Computed values

## OH/β-Si₃N₄(101̄0) adsorption system with site densities of 4.5 per nm² for NH₂ and 4.5 per nm² for NH, coverage 0.76 per nm², reacted: OH2 (with H from the surface, unbound)
rev-vdW-DF2//r2SCAN+rVV10 results
remark: not checked against measurements; other products may be lower
energy of reactive adsorption from the gas phase, negative for exothermic adsorption: -1.71 eV

## aniline adsorbed on chlorinated α-Al2O3(0001), with 5.1 terminal Cl and 5.1 bridging OH per nm², coverage 0.73 per nm², reacted: C6H8N (with H from the surface, unbound)
ωB97M-V//r2SCAN+rVV10 results
remark: not checked against measurements; other products may be lower
energy of reactive adsorption from the gas phase, negative for exothermic adsorption: -1.72 eV

## MoF₆/hydroxylated bixbyite In₂O₃(111), bridging OH density 3.4 nm⁻², coverage 0.56 per nm², reacted: split into MoOF5 (with O from the surface, on In) and F (on In), 1 Mo-F bond opened
rev-vdW-DF2//r2SCAN+rVV10 results
remark: not checked against measurements; other products may be lower
energy of reactive adsorption from the gas phase, negative for exothermic adsorption: -2.53 eV

## HfCp(NMe2)3 adsorbed on Ge(100)-(2×1), with one OH and one H on each dimer, and every OH on the same side of the row, coverage 0.78 per nm², reacted: HfC11H24N3 (with H from the surface, on O)
ωB97M-V//r2SCAN+rVV10 results
remark: not checked against measurements; other products may be lower
energy of reactive adsorption from the gas phase, negative for exothermic adsorption: -2.44 eV

## HBr on a GaAs(110) slab terminated by one OH per top Ga atom and one H per top As atom, coverage 0.74 per nm², reacted: split into Br (on Ga) and H (on O), 1 Br-H bond opened
r2SCAN+rVV10 results
remark: not checked against measurements; the surface is metastable, as it has a lower form; other products may be lower
energy of reactive adsorption from the gas phase, negative for exothermic adsorption: -1.34 eV

## adsorbed AsH₃ on bare Pd(111), coverage 0.95 per nm², reacted: split into As (on Pd) and 3 × H (on Pd), 3 As-H bonds opened
vdW-DF2 results
remark: the same calculation in r2SCAN+rVV10 missed its lab check; other products may be lower
energy of reactive adsorption from the gas phase, negative for exothermic adsorption: -2.74 eV

## CF₂ on GaN(101̄0) capped by one F per surface Ga and one H per surface N, coverage 1.01 per nm², reacted: CF3 (with F from the surface, on Ga)
rev-vdW-DF2//r2SCAN+rVV10 results
remark: not checked against measurements; other products may be lower
energy of reactive adsorption from the gas phase, negative for exothermic adsorption: -1.36 eV

## CF3 adsorbed on Si(111), with one H on each top Si atom, coverage 0.87 per nm², reacted: CHF3 (with H from the surface, unbound)
RPBE-D3//r2SCAN+rVV10 results
remark: not checked against measurements; other products may be lower
energy of reactive adsorption from the gas phase, negative for exothermic adsorption: -1.37 eV

## WF6 adsorbed on hydroxylated monoclinic ZrO2(001), with 7.5 bridging OH per nm², coverage 0.93 per nm², reacted: split into WOF5 (with O from the surface, on Zr) and F (on Zr), 1 W-F bond opened
RPBE-D3//r2SCAN+rVV10 results
remark: not checked against measurements; other products may be lower
energy of reactive adsorption from the gas phase, negative for exothermic adsorption: -1.69 eV

## atomic N adsorbed on AlN(10-10), with one NH2 on each top Al and one H on each top N, coverage 1.08 per nm², reacted: N2H2 (with NH2 from the surface, on Al)
RPBE-D3//r2SCAN+rVV10 results
remark: not checked against measurements; other products may be lower
energy of reactive adsorption from the gas phase, negative for exothermic adsorption: -2.67 eV

## HCOOH on hydroxyl-covered wurtzite ZnO(0001), bridging OH density 5.6 nm⁻², coverage 0.92 per nm², reacted: split into OH (on Zn) and CHO (on O and Zn), 1 C-O bond opened
rev-vdW-DF2//r2SCAN+rVV10 results
remark: not checked against measurements; the slab has an unscreened polarization field; other products may be lower
energy of reactive adsorption from the gas phase, negative for exothermic adsorption: -1.91 eV

## EtOH adsorbed on bare anatase TiO2(001), coverage 0.78 per nm², reacted: split into C2H5O (on Ti) and H (on O), 1 O-H bond opened
RPBE-D3//r2SCAN+rVV10 results
remark: the real surface's reconstruction is left out; the surface is metastable, as it has a lower form; other products may be lower
energy of reactive adsorption from the gas phase, negative for exothermic adsorption: -2.06 eV